{"formula": "reaction Al(CH3)2Cl* → Al(CH3)2* + Cl* on Al-terminated θ-CuAl2(001) precovered with 8.2 Cl per nm²", "case": "cell cross-section 1.46 nm^2", "xc": "r2SCAN+rVV10//rev-vdW-DF2", "remark": "the same calculation in rev-vdW-DF2 missed its lab check on clean surfaces' barriers; the surface itself rearranges; the layer rearranges into a higher form than its reference, and a lower one may exist; only an estimate, as no saddle converged; it binds differently on the clean surface", "energy of the transition state less that on the clean surface, both relative to the gas [eV]": 2.04}